compound  space group  system  theory  remark  result
amorphous In-Ga-Zn oxide (In:Ga:Zn = 2:1:3)  -  Zn atom (bonded to 5 O; 3.61 Å from the defect) at interstitial H (charge +1; as a hydroxyl; nearest metals Zn at 2.4 Å, Zn at 2.4 Å, In at 2.5 Å, In at 2.6 Å and In at 2.7 Å)  DFT (r2SCAN)  not checked against measurements; a learned potential made the glass; without the cell's charged background, about 0.2 eV higher per unit of positive charge; with the core hole its sign may differ  initial-state ΔBE(Zn 1s) vs. the Zn mean in the defect-free film -0.17 eV; change in the atom's initial-state Zn 1s binding energy on introducing the defect 0.07 eV
AlP (space group F-43m) doped with 3.8×10²⁰ cm⁻³ Sn occupying 1.56% of the Al sublattice  -  neutral dopants arranged periodically, fixed undoped r2SCAN cell, without spin-orbit interaction  HSE06 on r2SCAN geometries  not checked against measurements  Fermi energy measured from the bottom of the conduction band for rigid filling of the undoped host bands with as many electrons 0.241 eV; DOS(EF) of the pristine host under equivalent rigid-band electron doping 2.6e+21 per eV per cm³
Nb  Im-3m  vacancy-mediated Bi diffusion, replacing niobium, with a niobium-site vacancy as its partner  DFT (r2SCAN)  this method missed its lab check on differences between solutes  intrinsic diffusion activation energy (equilibrium vacancies) 3.21 eV; activation energy for diffusion with a frozen-in vacancy concentration 0.42 eV
m-HfO2  -  La_Hf-Sn_Hf pair, most stable configuration of each charge state  hybrid DFT (HSE06)  not checked against measurements  change in defect formation energy at -1.5% volumetric strain under hydrostatic deformation, charge state -1, Fermi level at the VBM 304 meV; change in defect formation energy at +1.5% volumetric strain under hydrostatic deformation, charge state -1, Fermi level at the VBM -305 meV; change in defect formation energy at -2% biaxial strain in the (001) plane for charge state -1, with the Fermi level at the VBM 486 meV; change in defect formation energy at +2% biaxial strain in the (001) plane for charge state -1, with the Fermi level at the VBM -469 meV; formation energy change ΔE_form at the VBM for defect charge -1 (uniaxial stress ∥ [100], -1% strain) 126 meV; formation energy change ΔE_form at the VBM for defect charge -1 (uniaxial stress ∥ [100], +1% strain) -133 meV
H interstitial in low-density amorphous InGaZnO4 (5.24 g/cm³)  -  structure 2, 168 atoms per cell, EF = EC, μ = ½E(H2)  DD-PBE0  a learned potential made the glass; not checked against measurements; includes a lasting rearrangement of the glass  ΔEf of OH adjacent to two trapped electrons at its lowest-energy site (q = -1) -0.47 eV
clean Si0.5Ge0.5(001)-2×1, strained to the lattice of Si (−2.0%)  -  reaction AsH3(g) → AsH2* + H* (dissociative adsorption; AsH2 goes to the Si atom and H to the Ge atom) at the two atoms of one dimer (bare Si and bare Ge), 2.36 nm² cell  r2SCAN+rVV10  one random arrangement of the alloy  ΔE_ZPE of the intrinsic activation barrier (adsorbed state → TS) -0.09 eV; ΔE_ZPE of the TS with respect to the separated reactants -0.02 eV; zero-point correction to E_ads before reaction 0.08 eV; zero-point vibrational energy (ZPVE) correction to the reaction energy of the product relative to the separated reactants 0.05 eV
β-Ga2O3  -  C_O-Cl_O pair, charge 0, spin 1/2, on the O site with 3 Ga at a mean 1.91 Å and the O site with 4 Ga at a mean 2.01 Å, about Cs symmetry, nucleus: C with 4 Ga at 1.91 to 2.19 Å, part of the defect and with the most spin  r2SCAN on HSE06 geometries  this charge is never the stable one  N↑ − N↓ in the atom's Voronoi cell 0.659 electrons
IrCl(CO)3 adsorbed on Al-precovered Ir(111) with 11.6 Al atoms per nm²  -  slab area 1.03 × 10⁻¹⁴ cm² per cell  RPBE//rev-vdW-DF2  the same calculation in rev-vdW-DF2 missed its lab check on clean surfaces; the surface itself rearranges; an adsorbed state may be short-lived; it may split as it lands; the search may have missed a lower arrangement of the layer  adsorption energy (negative values indicate binding) -0.93 eV; coverage-induced change in adsorption energy from the clean surface (positive if weaker) 0.63 eV
gaseous Ru(OMe)3  -  name: trimethoxoruthenium  CCSD(T)//ωB97X-D3(BJ)  not checked against measurements  VIE 7.82 eV; adiabatic ionization energy (AIE) 7.55 eV; EA_vert 0.94 eV
reconstructed OH-terminated amorphous Al2O3 after substitution of OH by Cl at an areal density of 5.4 nm⁻²  -  recoil ejection of AlCl from the surface, kick along the outward normal to the group fragment of 1 Al and 1 Cl as a whole with ligands that it shared with its neighbours, which has 3 Al-O and 1 Cl-Al bonds to the surface and whose Al lies 3.80 Å below the highest atom, 1.11 nm² cell at 0 K, one trajectory after a recoil of 28.84 eV  r2SCAN molecular dynamics  a learned potential made the glass  force pulling the fragment of 1 Al and 1 Cl back (at 103.03 fs) 0.36 eV/Å
rhombohedral AlLaO3  -  Si_Al-V_O pair, most stable configuration of each charge state  hybrid DFT (HSE06)  rough, as the host's stress is far from linear; the pair may not be bound; not checked against measurements  change in defect formation energy at -1.5% volumetric strain under hydrostatic deformation, charge state +3, Fermi level at the VBM -24 meV; change in defect formation energy at +1.5% volumetric strain under hydrostatic deformation, charge state +3, Fermi level at the VBM 13 meV; change in defect formation energy at +2% biaxial strain in the (001) plane for charge state +3, with the Fermi level at the VBM 296 meV; formation enthalpy change of the defect in charge state +3 with uniaxial loading along [100] to -1% strain, preferred orientation, Fermi energy at the valence-band edge 212 meV; formation enthalpy change of the defect in charge state +3 with uniaxial loading along [100] to +1% strain, preferred orientation, Fermi energy at the valence-band edge 104 meV
monolayer boron phosphide on a polar monolayer of α-In2Se3-type Ga2S3  -  2×2 on √3×√3 cells, rotated by 30°, the polar layer strained to fit, the polar layer's dipole towards boron phosphide, which lies on its fourfold side  rev-vdW-DF2  not checked against measurements  van der Waals gap (distance between facing atomic planes) 3.570 Å; out-of-plane electrostatic potential difference Δφ, vacuum above minus below 1.401 V
bare Cu2O(111) surface  -  surface O atom (bonded to 3 Cu, and to Ga of the adsorbate; 0.3 Å below the adsorbate-free surface's top heavy atom) beside reacted GaMe3 (split into C2H6Ga (on O) and CH3O (with O from the slab, with no bond to the surface)), at a coverage of 0.81/nm²  r2SCAN+rVV10  another termination may be more stable; the surface is metastable, as it has a lower form; includes a rearrangement of the slab; other products may be lower  d_min(O–Cu) 1.84 Å; longest O-Cu bond distance 1.93 Å; O–Ga bond length to the adsorbate 1.97 Å
regular As-As bond with added H near the interface of Al2O3 on As-terminated In0.5Ga0.5As(001)  -  in the In0.5Ga0.5As layer, 1.2 Å from its lower arsenic-terminated (001) boundary with Al2O3 (interface 2)  TASK  one site in one model; shallow levels aren't counted; the passivant doesn't stay bonded at the defect; includes a wider rearrangement of the stack  energetically favoured charge state with EF at the top of the In0.5Ga0.5As valence band 1 e; stable charge state at the CBM of In0.5Ga0.5As -1 e
amorphous Ga-Zn oxide (Ga:Zn = 1:2)  -  Ga atom (neighbours O at 1.83, 1.89, 1.91, 1.92 and 2.11 Å; nearest metal Ga at 2.71 Å; 4.63 Å from the defect) at an O vacancy (charge +1; the missing O was bonded to 2 Ga and 1 Zn; nearest metals Zn at 1.4 Å, Ga at 2.1 Å, Ga at 2.5 Å, Ga at 2.7 Å and Ga at 3.3 Å)  HSE06 on r2SCAN geometries  not checked against measurements; a learned potential made the glass; this method's Ga and In couplings were 30 to 70% too small in two measured radicals; the isotropic part lacks core polarization; this form is never the stable one in HSE06  ⁶⁹Ga isotropic hyperfine coupling constant 35.3 MHz; smallest-magnitude principal value of the ⁶⁹Ga hyperfine tensor 34.3 MHz; principal ⁶⁹Ga hyperfine coupling constant of intermediate magnitude 34.9 MHz; largest-magnitude principal value of the ⁶⁹Ga hyperfine tensor 36.6 MHz
α-cristobalite SiO2(101) with a single-silanol density of 4.9 nm⁻²  -  band of the O-H stretch of OH bonded to Hf (the 3rd highest in wavenumber of 3 such; one mode per cell) at the reacting site before the step Hf-O-H* + ZnEt2 → Hf-O-ZnEt* + C2H6 (earlier: HfCl4 binds at O-H and loses Cl as HCl, then H2O replaces the grafted group's Cl with OH, releasing HCl (three times)), computational cell 1.6 nm² in area  rev-vdW-DF2  such values missed their lab check in r2SCAN+rVV10  ν̃_harm 3683 1/cm